We ran r2SCAN on Sr2AgAu [Amm2] and found that its DOS at E_F with SOC is 0.61 per eV per atom.